{"formula": "HfTiSn", "sg": "P63/mmc", "case": "pair: Hf Ti", "xc": "PET-MAD, in a cluster expansion on structures that the potential relaxed and DFT didn't", "disordering temperature T_dis (MLIP-CE) [K]": 1440, "anti-site defect concentration at T = 1000 K (MLIP-trained CE) [%]": 12.1, "ordering energy ΔE_ord (CE trained on ML potential energies) [meV/atom]": 58}
{"formula": "Ti2Au2Cd5", "sg": "I4/mmm", "case": "pair: Au Cd", "xc": "PET-MAD, in a cluster expansion on structures that the potential relaxed and DFT didn't", "disordering temperature T_dis (MLIP-CE) [K]": 2174, "anti-site defect concentration at T = 1000 K (MLIP-trained CE) [%]": 6.3, "ordering energy ΔE_ord (CE trained on ML potential energies) [meV/atom]": 89}
{"formula": "SrMg4Zn", "sg": "Cmcm", "case": "pair: Mg Zn", "xc": "PET-MAD, in a cluster expansion on structures that the potential relaxed and DFT didn't", "remark": "for two elements that lie mostly apart", "disordering temperature T_dis (MLIP-CE) [K]": 1590}